| compound | space group | case | functional | WF [eV] |
|---|---|---|---|---|
| ordered InP₀.₅As₀.₅ (110) | P4/mmm, no. 123 | 8.3 Å thick layer | PBEsol | 4.79 |